According to MGGAC, trigonal B3P2Bi (#156) (at the lattice parameters of B3P2Sb) has a mean density of states in a window of roughly ±0.4 eV centred on EF of 0.068 states/eV per atom.